First-principles data

Crystal  Space group  Case  Method  Remark  Result
Hg2Be2SSe3  P3m1  on the lattice of Cd2Be2SSe3  hybrid DFT (HSE06)  -  calculated smallest direct gap 1.015 eV
Ba₃Li₂Zn  P4/mmm  -  DFT-PBEsol  -  formation energy 0.0 eV per atom
Ba₂RuGaO₆  Fm3̄m  -  DFT (r2SCAN)  not the ground state; doubtful  hole mass (harmonic mean over directions) 2.246 m_e
CoPdGe₂Si₂  R3̄m  -  DFT-PBEsol  -  volume 15 Å³ per atom
Mg₄ZnS₄Te  I4̄  -  SevenNet-l3i5 (machine-learned potential)  -  formation energy -1.2 eV per atom
RhAu2Zn3  P4/mmm  on the lattice of RhNi2Zn3  DFT-PBEsol  -  density of states within about 0.2 eV of the Fermi level 0.288 states/eV per atom; Drude plasma energy (mean over directions) 7.203 eV; Drude plasma energy (in the basal plane) 7.507 eV; Drude plasma energy (along c) 6.553 eV; resistivity times mean free path, ρλ (mean over directions) 9.093 10⁻¹⁶ Ω m²; resistivity times mean free path, ρλ (in the basal plane) 8.669 10⁻¹⁶ Ω m²
MgHg4S4Se  R3m  -  CHGNet 0.3.0 (machine-learned potential)  -  volume 27 Å³ per atom
LiCd₂GaS₄  I4̄2m  -  DFT (r2SCAN)  -  volume 23 Å³ per atom